According to HSE06-D3(BJ)//r²SCAN+rVV10, the reaction O-H* + RuCp2 → O-Ru(C5H5)* + CpH (RuCp2 = bis(cyclopentadienyl)ruthenium) at a full inhibitor layer of bis(dimethylamino)dimethylsilane (bound by SiMe2(NMe2)2 + H* → SiC4H12N* + C2H7N; 0.7 per nm²) on methylated amorphous SiO2 with 2.8 Si-CH3/nm² and 1.4 OH/nm² (model of SiOCH) (cell footprint 1.45 nm²) (remark: not checked against measurements; one patch of a glass that a learned potential made; the slab may have a lower form) has a transition-state energy referenced to the reactants at infinite separation of 2.03 eV, a reaction barrier from the adsorbed state of 2.74 eV, an increase in TS energy caused by the inhibitor, relative to the uninhibited surface, each at its best site of 0.57 eV, a final-state energy with products adsorbed, relative to reactants at infinite separation of 1.24 eV and an E(separated products) − E(separated reactants) of 2.62 eV.
At the optB88-vdW//r²SCAN+rVV10 level, the reaction [C6H15O3Si]* + Ru(tmm)(CO)3 → [C6H15O3Si]Ru(tmm)(CO)2* + CO (Ru(tmm)(CO)3 = tricarbonyl(trimethylenemethane)ruthenium) at a full inhibitor layer of trimethoxy(propyl)silane (bound by Si(nPr)(OMe)3 → SiC6H15O3* + ½ H2; 1.9 per nm²) on bare Ru(0001) (1.57 nm² cell) (remark: not checked against measurements; an unconfirmed saddle) shows a transition-state energy referenced to the reactants at infinite separation of 1.17 eV and a reaction barrier from the adsorbed state of 1.82 eV.
According to ωB97M-V//r²SCAN+rVV10, the reaction [CHO2]* + Ru(tmm)(CO)3 → [CHO2]Ru(tmm)(CO)2* + CO (Ru(tmm)(CO)3 = tricarbonyl(trimethylenemethane)ruthenium) at a full inhibitor layer of HCOOH (bound by HCOOH + NH2* → CHO2* + NH3; 4.3 per nm²) on a-Si3N4 with 4.3 NH2/nm² and 4.3 NH/nm² (cell footprint 1.16 nm²) (remark: not checked against measurements; an unconfirmed saddle; its edge-sharing tetrahedra may be unusually reactive; one patch of a glass that a learned potential made; the slab has a lower form) has a transition-state energy referenced to the reactants at infinite separation of 1.08 eV and a reaction barrier from the adsorbed state of 1.75 eV.
According to r²SCAN+rVV10, the reaction Mo(NtBu)2(NMe2)2 → Mo(NtBu)2(NMe2)* + NMe2* (Mo(NtBu)2(NMe2)2 = bis(tert-butylimido)bis(dimethylamido)molybdenum) at a full inhibitor layer of trimethoxy(propyl)silane (bound by Si(nPr)(OMe)3 → SiC5H13O2* + CH2O* + ½ H2; 2.0 per nm²) on clean W(110) surface (cell footprint 1.48 nm²) (remark: not checked against measurements; the inhibitors move aside, over an unknown barrier) has a transition-state energy referenced to the reactants at infinite separation of 2.59 eV, a reaction barrier from the adsorbed state of 3.48 eV and an increase in TS energy caused by the inhibitor, relative to the uninhibited surface, each at its best site of 8.03 eV.
At the optB88-vdW//r²SCAN+rVV10 level, the reaction Ru(EtCp)2 → Ru(EtCp)* + EtCp* (Ru(EtCp)2 = bis(ethylcyclopentadienyl)ruthenium) on bare a-Al2O3 (cell footprint 1.11 nm²) (remark: r2SCAN+rVV10 missed its lab check on barriers; one patch of a glass that a learned potential made; the saddle covers only part of the step) shows a transition-state energy referenced to the reactants at infinite separation of 0.34 eV.